1. CaCu11Ni (C2/m): r2SCAN free-carrier plasma frequency 5.49 eV, √⟨v_F²⟩ 6.37 ×10⁵ m/s, ρλ 10.9 ×10⁻¹⁶ Ω m², smallest principal plasma frequency 5.28 eV, highest plasma frequency ωp in any direction 5.68 eV, resistivity–mean free path product along the best axis 10.1 ×10⁻¹⁶ Ω m²
2. bismuth-IV: r2SCAN+rVV10 free-carrier plasma frequency 6.00 eV, √⟨v_F²⟩ 9.60 ×10⁵ m/s, ρλ 13.9 ×10⁻¹⁶ Ω m², smallest principal plasma frequency 5.64 eV, highest plasma frequency ωp in any direction 6.51 eV, resistivity–mean free path product along the best axis 12.2 ×10⁻¹⁶ Ω m²
3. Ba2Ca6Pt (Fm-3m): r2SCAN free-carrier plasma frequency 2.36 eV, √⟨v_F²⟩ 3.69 ×10⁵ m/s, ρλ 33.9 ×10⁻¹⁶ Ω m², transport spin polarization -9 %
4. Al2Ge2Sr (I4/mmm): r2SCAN free-carrier plasma frequency 2.52 eV, √⟨v_F²⟩ 6.77 ×10⁵ m/s, ρλ 53.0 ×10⁻¹⁶ Ω m², smallest principal plasma frequency 2.48 eV, highest plasma frequency ωp in any direction 2.55 eV, resistivity–mean free path product along the best axis 52.0 ×10⁻¹⁶ Ω m²
5. AgCu3 (P21/m): r2SCAN free-carrier plasma frequency 8.51 eV, √⟨v_F²⟩ 11.3 ×10⁵ m/s, ρλ 7.88 ×10⁻¹⁶ Ω m², smallest principal plasma frequency 8.33 eV, highest plasma frequency ωp in any direction 8.72 eV, resistivity–mean free path product along the best axis 7.56 ×10⁻¹⁶ Ω m²
6. Ag2AuF3 (C2/m): r2SCAN free-carrier plasma frequency 1.50 eV, √⟨v_F²⟩ 2.53 ×10⁵ m/s, ρλ 62.4 ×10⁻¹⁶ Ω m², smallest principal plasma frequency 0.57 eV, highest plasma frequency ωp in any direction 2.34 eV, resistivity–mean free path product along the best axis 27.7 ×10⁻¹⁶ Ω m²
7. AgAsSe (Pnma): r2SCAN+rVV10 free-carrier plasma frequency 0.97 eV, √⟨v_F²⟩ 3.41 ×10⁵ m/s, ρλ 190 ×10⁻¹⁶ Ω m², smallest principal plasma frequency 0.52 eV, highest plasma frequency ωp in any direction 1.48 eV, resistivity–mean free path product along the best axis 88.4 ×10⁻¹⁶ Ω m²
8. MgHfCoIr (F-43m): r2SCAN free-carrier plasma frequency 3.82 eV, √⟨v_F²⟩ 4.83 ×10⁵ m/s, ρλ 18.0 ×10⁻¹⁶ Ω m²
9. CuInZr (P63mc): r2SCAN free-carrier plasma frequency 2.27 eV, √⟨v_F²⟩ 3.77 ×10⁵ m/s, ρλ 39.7 ×10⁻¹⁶ Ω m², smallest principal plasma frequency 1.84 eV, highest plasma frequency ωp in any direction 2.46 eV, resistivity–mean free path product along the best axis 35.0 ×10⁻¹⁶ Ω m²
10. Au6Ga4La (P-6m2): r2SCAN free-carrier plasma frequency 4.84 eV, √⟨v_F²⟩ 6.75 ×10⁵ m/s, ρλ 15.9 ×10⁻¹⁶ Ω m², smallest principal plasma frequency 4.54 eV, highest plasma frequency ωp in any direction 5.39 eV, resistivity–mean free path product along the best axis 12.3 ×10⁻¹⁶ Ω m²
11. CePdZn (Pnma): r2SCAN free-carrier plasma frequency 3.21 eV, √⟨v_F²⟩ 2.82 ×10⁵ m/s, ρλ 15.6 ×10⁻¹⁶ Ω m², smallest principal plasma frequency 2.34 eV, highest plasma frequency ωp in any direction 3.72 eV, resistivity–mean free path product along the best axis 11.6 ×10⁻¹⁶ Ω m²
12. YbMo6S8 (R-3): r2SCAN free-carrier plasma frequency 1.39 eV, √⟨v_F²⟩ 1.21 ×10⁵ m/s, ρλ 37.8 ×10⁻¹⁶ Ω m², smallest principal plasma frequency 1.26 eV, highest plasma frequency ωp in any direction 1.61 eV, resistivity–mean free path product along the best axis 28.0 ×10⁻¹⁶ Ω m²
13. TiTa2Ir (P42/mmc): r2SCAN free-carrier plasma frequency 3.67 eV, √⟨v_F²⟩ 3.82 ×10⁵ m/s, ρλ 15.3 ×10⁻¹⁶ Ω m², smallest principal plasma frequency 3.55 eV, highest plasma frequency ωp in any direction 3.90 eV, resistivity–mean free path product along the best axis 13.8 ×10⁻¹⁶ Ω m²
14. Cs3Ag2CaBr9 (P-3m1): r2SCAN+rVV10 free-carrier plasma frequency 1.01 eV, √⟨v_F²⟩ 2.34 ×10⁵ m/s, ρλ 122 ×10⁻¹⁶ Ω m², smallest principal plasma frequency 0.66 eV, highest plasma frequency ωp in any direction 1.14 eV, resistivity–mean free path product along the best axis 98.2 ×10⁻¹⁶ Ω m²
15. Ba2NiRhSn4 (Amm2): r2SCAN free-carrier plasma frequency 3.83 eV, √⟨v_F²⟩ 5.74 ×10⁵ m/s, ρλ 20.0 ×10⁻¹⁶ Ω m², smallest principal plasma frequency 2.87 eV, highest plasma frequency ωp in any direction 4.38 eV, resistivity–mean free path product along the best axis 15.6 ×10⁻¹⁶ Ω m²
16. AlGeNi6 (P4/mmm): r2SCAN free-carrier plasma frequency 2.91 eV, √⟨v_F²⟩ 2.22 ×10⁵ m/s, ρλ 15.4 ×10⁻¹⁶ Ω m², smallest principal plasma frequency 2.87 eV, highest plasma frequency ωp in any direction 2.93 eV, resistivity–mean free path product along the best axis 15.3 ×10⁻¹⁶ Ω m²
17. Al23La4Ni6 (C2/m): r2SCAN free-carrier plasma frequency 2.98 eV, √⟨v_F²⟩ 4.79 ×10⁵ m/s, ρλ 28.3 ×10⁻¹⁶ Ω m², smallest principal plasma frequency 2.10 eV, highest plasma frequency ωp in any direction 4.06 eV, resistivity–mean free path product along the best axis 16.2 ×10⁻¹⁶ Ω m²
18. Co2MgTa (P4/mmm): r2SCAN free-carrier plasma frequency 3.41 eV, √⟨v_F²⟩ 3.95 ×10⁵ m/s, ρλ 17.8 ×10⁻¹⁶ Ω m², smallest principal plasma frequency 1.91 eV, highest plasma frequency ωp in any direction 3.95 eV, resistivity–mean free path product along the best axis 13.4 ×10⁻¹⁶ Ω m²
19. Au4NbTa (Cmmm): r2SCAN free-carrier plasma frequency 6.74 eV, √⟨v_F²⟩ 7.19 ×10⁵ m/s, ρλ 8.41 ×10⁻¹⁶ Ω m², smallest principal plasma frequency 5.59 eV, highest plasma frequency ωp in any direction 7.29 eV, resistivity–mean free path product along the best axis 7.24 ×10⁻¹⁶ Ω m²
20. Al2CaLaPd4 (P-6m2): r2SCAN free-carrier plasma frequency 5.02 eV, √⟨v_F²⟩ 6.35 ×10⁵ m/s, ρλ 13.2 ×10⁻¹⁶ Ω m², smallest principal plasma frequency 4.36 eV, highest plasma frequency ωp in any direction 5.32 eV, resistivity–mean free path product along the best axis 11.8 ×10⁻¹⁶ Ω m²
21. O6ReSr2Yb (Fm-3m): r2SCAN free-carrier plasma frequency 1.59 eV, √⟨v_F²⟩ 1.62 ×10⁵ m/s, ρλ 35.5 ×10⁻¹⁶ Ω m², transport spin polarization 100 %
22. ScTiPdPt (F-43m): r2SCAN free-carrier plasma frequency 4.93 eV, √⟨v_F²⟩ 3.99 ×10⁵ m/s, ρλ 8.15 ×10⁻¹⁶ Ω m²
23. In2PPt8 (P4/mmm): r2SCAN free-carrier plasma frequency 3.08 eV, √⟨v_F²⟩ 3.57 ×10⁵ m/s, ρλ 22.2 ×10⁻¹⁶ Ω m², smallest principal plasma frequency 2.43 eV, highest plasma frequency ωp in any direction 3.36 eV, resistivity–mean free path product along the best axis 19.3 ×10⁻¹⁶ Ω m²
24. Al2AsNi9 (P4/mmm): r2SCAN free-carrier plasma frequency 2.14 eV, √⟨v_F²⟩ 2.04 ×10⁵ m/s, ρλ 26.3 ×10⁻¹⁶ Ω m², smallest principal plasma frequency 1.34 eV, highest plasma frequency ωp in any direction 2.45 eV, resistivity–mean free path product along the best axis 19.4 ×10⁻¹⁶ Ω m²